Calculated properties

PET-OMat-S (machine-learned potential) run on RbCuTe (space group P-6m2, hexagonal) finished: lowest ω_opt(Γ) (< 0 if imaginary) = 64.62 cm-1
MACE-MPA-0+D3(BJ) (machine-learned potential) run on NaCoO2 (space group P4/nmm, tetragonal) (remark: not the ground state) finished: lowest ω_opt(Γ) (< 0 if imaginary) = 100.5 cm-1
DFT-PBEsol run on LiNi2IO6 (space group R3, rhombohedral) finished: lowest ω_opt(Γ) (< 0 if imaginary) = 173.8 cm-1
r2SCAN+D3(BJ)-ATM run on Mg5S4Te (space group I-4m2), -1% biaxial strain in the (001) plane finished: lowest ω_opt(Γ) (< 0 if imaginary) = 51.54 cm-1, direction-averaged optical dielectric constant = 4.088, mean long-wavelength refractive index = 2.022, birefringence Δn (n_e − n_o) = -0.002
DFT-PBEsol run on KGdTe2 (space group R-3m) finished: lowest ω_opt(Γ) (< 0 if imaginary) = 88.38 cm-1
DFT-PBEsol run on MgZnSe2 (space group P-4m2, tetragonal), strained +2.25% in shear between [100] and [001] finished: lowest ω_opt(Γ) (< 0 if imaginary) = 69.44 cm-1, orientation-averaged phonon thermal conductivity at 300 K = 12.31 W/m·K, κ_L (⊥ c, 300 K) = 13.08 W/m·K, c-axis lattice thermal conductivity at 300 K = 10.76 W/m·K, average κ_L at 300 K (isotopically pure) = 12.90 W/m·K
EAM (force field) run on Mg5Pd (space group P4/mmm, tetragonal) (remark: doubtful: it relaxed to a cell whose proportions differ from the given one's by over 8%) finished: lowest ω_opt(Γ) (< 0 if imaginary) = 68.48 cm-1
HSE06+D3(BJ) run on InGa3Te2Se2 (space group R3m), +1% biaxial strain in the (0001) plane finished: lowest ω_opt(Γ) (< 0 if imaginary) = 24.19 cm-1
DFT-PBEsol run on RbSbTe2 (space group R3m) finished: lowest ω_opt(Γ) (< 0 if imaginary) = 56.86 cm-1
GFN1-xTB (tight binding) run on Si5CGe4 (space group I-4m2) finished: lowest ω_opt(Γ) (< 0 if imaginary) = 68.85 cm-1
PBE0 run on LiHS (space group Ama2, orthorhombic) finished: lowest ω_opt(Γ) (< 0 if imaginary) = 133.7 cm-1
DFT-r2SCAN run on Hf2VMoGa2 (space group P-4m2) finished: lowest ω_opt(Γ) (< 0 if imaginary) = 95.18 cm-1
PET-OMat-S (machine-learned potential) run on Al3B2As5 (space group R3m), +1.2% biaxial strain in the (10-10) plane finished: lowest ω_opt(Γ) (< 0 if imaginary) = 54.12 cm-1
DFT-r2SCAN run on MgZn4S4Te (space group R3m, rhombohedral) finished: lowest ω_opt(Γ) (< 0 if imaginary) = 35.40 cm-1
DFT-PBEsol run on scheelite CaWO4 finished: lowest ω_opt(Γ) (< 0 if imaginary) = 76.67 cm-1
DFT-PBEsol run on Si3Ge2Sn (space group I-4m2, tetragonal) finished: lowest ω_opt(Γ) (< 0 if imaginary) = 60.52 cm-1, orientation-averaged phonon thermal conductivity at 300 K = 22.90 W/m·K, κ_L (⊥ c, 300 K) = 26.65 W/m·K, average κ_L at 300 K (isotopically pure) = 25.09 W/m·K
DFT-PBEsol run on YGa (space group Cmcm, orthorhombic) finished: lowest ω_opt(Γ) (< 0 if imaginary) = 97.83 cm-1
PET-OMat-S (machine-learned potential) run on Ti2PdSi2 (space group Immm, orthorhombic) finished: lowest ω_opt(Γ) (< 0 if imaginary) = 137.4 cm-1
DFT-r2SCAN run on Hf2RuCu (space group Fm-3m, cubic), under uniaxial strain of +1.6% in the [110] direction finished: lowest ω_opt(Γ) (< 0 if imaginary) = 108.5 cm-1
DFT-PBEsol run on brannerite-type CuV2O6 (space group C2/m, monoclinic) (remark: doubtful: the cells may differ in a second way, such as a distortion that only some of them made, so their differences needn't come from the stated change) finished: lowest ω_opt(Γ) (< 0 if imaginary) = 89.82 cm-1
DFT-PBEsol run on MgHg2ZnSe4 (space group R3m, rhombohedral) finished: lowest ω_opt(Γ) (< 0 if imaginary) = 19.79 cm-1
DFT-PBEsol run on Sc4InGeC2 (space group P-6m2, hexagonal) finished: lowest ω_opt(Γ) (< 0 if imaginary) = 61.88 cm-1
DFT-PBEsol run on In7P3As4 (space group R3m, rhombohedral) finished: lowest ω_opt(Γ) (< 0 if imaginary) = 25.91 cm-1, orientation-averaged phonon thermal conductivity at 300 K = 18.70 W/m·K, κ_L (⊥ c, 300 K) = 19.81 W/m·K, average κ_L at 300 K (isotopically pure) = 18.74 W/m·K
DFT-PBEsol run on La2TiNbGe2 (space group P-4m2), +1% biaxial strain in the (001) plane finished: lowest ω_opt(Γ) (< 0 if imaginary) = 73.71 cm-1
MACE-MPA-0 (machine-learned potential) run on SrBiPO6 (space group P312) finished: lowest ω_opt(Γ) (< 0 if imaginary) = 103.6 cm-1
r2SCAN+D3(BJ) run on LiYTeSe (space group R3m, rhombohedral) finished: lowest ω_opt(Γ) (< 0 if imaginary) = 105.1 cm-1, direction-averaged optical dielectric constant = 6.996, mean long-wavelength refractive index = 2.645, birefringence Δn (n_e − n_o) = -0.257
DFT-r2SCAN run on RhCu8 (space group I4/mmm) finished: lowest ω_opt(Γ) (< 0 if imaginary) = 137.3 cm-1
DFT (LDA) run on B2AsN (space group P-4m2, tetragonal), under 4 GPa finished: lowest ω_opt(Γ) (< 0 if imaginary) = 310.5 cm-1
DFT-r2SCAN run on InGa3N3As (space group Cm, monoclinic) finished: lowest ω_opt(Γ) (< 0 if imaginary) = 79.48 cm-1
PET-MAD-S 1.6 (machine-learned potential) run on Rb2PoCl6 (space group Fm-3m, cubic) finished: lowest ω_opt(Γ) (< 0 if imaginary) = -28.65 cm-1
optB86b-vdW run on Nb2WMo (space group Fm-3m) finished: lowest ω_opt(Γ) (< 0 if imaginary) = 177.6 cm-1
DFT-PBEsol run on Cu2ZnY2Se5 (space group Cm, monoclinic), in the Cu2ZnIn2Se5 lattice finished: lowest ω_opt(Γ) (< 0 if imaginary) = 20.82 cm-1